Calculated properties

Crystal & Symmetry & Case & Method & Result \\
\hline
chalcopyrite CuAlS2 & - & Hg replacing Cu (Hg_Cu), 25% Hg doping & r²SCAN & lattice parameter along the a axis 5.473 angstrom; unit-cell edge length c 10.52 angstrom; mean dopant-site bond length (CN = 4) 2.679 angstrom; atomic volume change ΔΩ/Ω_0 7.280 % \\
Mg5MnS6 & C2/m & Se replacing S (Se_S) (site 1 of 2), 16.7% Se doping & HSE06 & lattice parameter along the a axis 6.424 angstrom; lattice parameter b 11.13 angstrom; unit-cell edge length c 6.422 angstrom; mean dopant-site bond length (CN = 6) 2.678 angstrom; atomic volume change ΔΩ/Ω_0 2.689 % \\
La2IrPd & P4/mmm & Co substituting for Ir, 1 in 8 & r²SCAN & lattice parameter along the a axis 3.604 angstrom; unit-cell edge length c 7.322 angstrom; mean dopant-site bond length (CN = 8) 3.072 angstrom; atomic volume change ΔΩ/Ω_0 -0.415 % \\
IrAl2O6 & P4_2/mnm & Zn replacing Al (Zn_Al), substituted fraction x = 1/8 & r²SCAN & lattice parameter along the a axis 4.415 angstrom; unit-cell edge length c 8.857 angstrom; mean dopant-site bond length (CN = 6) 2.007 angstrom; atomic volume change ΔΩ/Ω_0 1.394 % \\
PrZn3P3 & P6_3/mmc & Au replacing Zn (Au_Zn) (3-fold site), substituted fraction x = 1/18 & PBEsol & lattice parameter along the a axis 3.985 angstrom; unit-cell edge length c 19.52 angstrom; mean dopant-site bond length (CN = 3) 2.354 angstrom; atomic volume change ΔΩ/Ω_0 0.320 % \\
B2 YZn & Pm-3m & Ga replacing Zn (Ga_Zn), substituted fraction x = 1/16 & r²SCAN & lattice parameter along the a axis 3.566 angstrom; mean dopant-site bond length (CN = 8) 3.089 angstrom; atomic volume change ΔΩ/Ω_0 -0.019 % \\
RaCa2Sb2 & P-3m1 & Te replacing Sb (Te_Sb), substituted fraction x = 1/12 & r²SCAN & lattice parameter along the a axis 5.210 angstrom; unit-cell edge length c 8.606 angstrom; mean dopant-site bond length (CN = 4) 3.213 angstrom; atomic volume change ΔΩ/Ω_0 -0.354 % \\
Ga7NP3As3 & Cm & Sb substituting for P (site 2 of 3), 1 in 9 & r²SCAN & lattice parameter along the a axis 6.693 angstrom; lattice parameter b 3.865 angstrom; unit-cell edge length c 22.16 angstrom; mean dopant-site bond length (CN = 4) 2.561 angstrom; atomic volume change ΔΩ/Ω_0 1.847 % \\